First-principles data

r²SCAN+rVV10 run on barium nickel palladium oxide Ba2NiPdO6 [P-3m1, #164] (remark: doubtful: the cell and its end members may not have kept one structure) finished: ΔE_mix vs. P63/mmc BaNiO3 and P63/mmc BaPdO3 = 3.478 meV per atom